DFT (r2SCAN) gives Co substituting for Si at the coincidence interface of C54 TiSi2(001) with Si-terminated 3C-SiC(111) (one solute atom per 0.59 nm², matched at 3:7 surface cells, rotated by 10.7°, SiC strained by 1.6% and 1%, with a the shortest axis and c the longest) (remark: not checked against measurements; an idealized interface, with no sites tried inside the SiC) a segregation energy at the most stable site, relative to a substitutional site in bulk TiSi2 (negative = favorable segregation) of -2.53 eV.